CdHgSTe (space group P3m1), +0.5% uniaxial deformation along [0001]
functional: SevenNet-0+D3(BJ) (machine-learned potential)
remark: without LO-TO splitting
highest-frequency Γ mode without LO–TO splitting: 247 cm^-1

In$_{2}$NaSr (space group Fm$\bar{3}$m), -0.8% uniaxial deformation along [110]
functional: PBE
remark: without LO-TO splitting
highest-frequency Γ mode without LO–TO splitting: 144 cm^-1